formula	method	remark	Eth (thermochemical, 0 K) [eV]
Cl atom elimination from LaCl3(AsH3) upon gas-phase electron capture to leave the LaCl2(AsH3)⁻ anion	B2GP-PLYP-D3(BJ)//ωB97X-D3(BJ)	not checked against measurements; a ground state's spin is unsure	4.51